Simulation summary

Compound, Symmetry, System, Theory, Remark, Result
HfO2, Pca21, "Lu on Hf's site, charge +1, spin 1, about C1 symmetry", r2SCAN on HSE06 geometries, "a lower, rearranged state exists; the electron may be partly the host's own", net spin magnetization summed over all Hf sites -0.08 electrons; net spin magnetization summed over all Lu sites 0.01 electrons; net spin magnetization summed over all O sites 2.06 electrons
HfSiO4, I41/amd, "P on Si's site next to Y on Hf's site, charge +1, spin 1/2, about Cs symmetry", DD-PBE0 on HSE06 geometries, -, net spin magnetization summed over all Hf sites -0.01 electrons; net spin magnetization summed over all O sites 1.04 electrons; net spin magnetization summed over all P sites 0.00 electrons; net spin magnetization summed over all Si sites -0.02 electrons; net spin magnetization summed over all Y sites -0.01 electrons
m-ZrO₂, -, "substitutional Hf on the Zr site adjacent to substitutional N on the O site, charge +2, spin 1/2, on the O site with 3 Zr at a mean 2.09 Å, about C1 symmetry", PBEsol on HSE06 geometries, -, net spin magnetization summed over all Hf sites 0.00 electrons; net spin magnetization summed over all N sites 0.70 electrons; net spin magnetization summed over all O sites 0.28 electrons; net spin magnetization summed over all Zr sites 0.03 electrons
ordered Hf₀.₅Zr₀.₅O₂, Pc, "substitutional La on the Hf site adjacent to substitutional W on the Hf site, polar orthorhombic phase, Hf and Zr in alternate (001) planes, charge -2, spin 3/2, about C1 symmetry", DD-PBE0 on HSE06 geometries, -, net spin magnetization summed over all Hf sites 0.03 electrons; net spin magnetization summed over all La sites 0.01 electrons; net spin magnetization summed over all O sites 0.64 electrons; net spin magnetization summed over all W sites 2.17 electrons; net spin magnetization summed over all Zr sites 0.16 electrons